Simulation summary

## HgZn4Te5 (space group I-4m2, tetragonal), +1.2% shear strain between [100] and [001]
HSE06 hybrid DFT results
calculated VBM–CBM gap: 1.5 eV

## YMn2GeSi (space group I4mm, tetragonal)
PBEsol+SOC results
density of states within about 0.2 eV of the Fermi energy: 0.570 states/eV per atom
largest local spin magnetic moment μ_spin: 1.886 μB
magnitude of the largest atomic orbital magnetic moment: 0.026 μB

## Hf2GeN (space group P63/mmc, hexagonal)
r2SCAN-L results
density of states within about 0.2 eV of the Fermi energy: 0.355 states/eV per atom

## CdPbTe2 (space group R3m, rhombohedral)
DFT (PBEsol) results
formation energy: -0.2 eV per atom

## In3Ga4P6As (space group R3m), +3% biaxial strain in the (0001) plane, other dimensions held
HSE06 hybrid DFT results
⟨d_NN⟩: 2.452 Å
minimum first-shell distance around As: 2.522 Å
maximum distance from As to its first-shell neighbors: 2.665 Å

## NaAgTe (space group F-43m)
DFT (PBEsol) results
elastic stiffness coefficient c44: 15.59 GPa
Poisson's ratio (Hill): 0.339
v_L (polycrystal): 3.191 km s⁻¹
transverse wave speed c_T in a polycrystalline solid: 1.575 km s⁻¹
Debye temperature from elastic wave velocities: 177.2 K

## Mg2CaBN3 (space group P63/mmc, hexagonal), -0.5% biaxial strain in the (0001) plane
optB88-vdW results
calculated VBM–CBM gap: 0.0 eV

## MgLaNi2Bi2 (space group P-3m1, trigonal)
AM05 results
mean atomic volume: 21 Å^3/atom

## AgPt2Cu (space group Pmmm, orthorhombic)
SevenNet-0 (machine-learned potential) results
Hill shear modulus: 39.40 GPa
Young's modulus (Voigt–Reuss–Hill average): 109.8 GPa
Poisson's ratio (Hill): 0.393
v_L (polycrystal): 3.855 km s⁻¹
transverse wave speed c_T in a polycrystalline solid: 1.616 km s⁻¹
Debye temperature from elastic wave velocities: 218.5 K

## BSi2As (space group I-42d, tetragonal), -0.75% biaxial strain in the (001) plane
MACE-MPA-0 (machine-learned potential) results
mean atomic volume: 16 Å^3/atom

## KRbAuBr3Cl (space group Pm, monoclinic)
r2SCAN+rVV10 results
formation energy: -1.4 eV per atom

## Na4RaP2 (space group R-3m, rhombohedral), -1% uniaxial strain along [1-100]
HSE06 hybrid DFT results
calculated direct band gap: 1.345 eV
ΔE vs. the undeformed cell: 0.491 meV atom⁻¹
axial stress under uniaxial loading (tensile positive): -0.600 GPa